compound, case, functional, remark, "segregation energy, E_seg = E(segregated) − E(most stable site in bulk Mo) [eV]"
interstitial carbon at the asymmetric 48.9° Σ51 boundary (1 -4 0)/(-10 -2 7) in body-centred cubic molybdenum, "ML-potential energy ranking 10 of 123 (1 = lowest energy), solute loading 0.81 atoms per nm²", PBEsol, not checked against measurements; the solute changed the boundary's structure, -2.02